Calculated properties

Crystal & Case & Functional & Remark & ΔE$_{rxn}$ [eV] & ΔE$_{rxn}$, product at the best site found [eV] \\
\hline
otherwise clean GaP(110) & reaction In(CH3)2* → InCH3* + CH3* (decomposition of an adsorbed fragment; the group's CH3 moves to a surface Ga atom that is three or more bonds from its site, and its In atom bonds to a surface Ga atom that is three or more bonds from its site) at two bonded surface atoms (Ga-CH3 and P-In(CH3)2), 1.25 nm² cell & HSE06-D3(BJ)//r²SCAN+rVV10 & not checked against measurements & 0.23 & -0.67 \\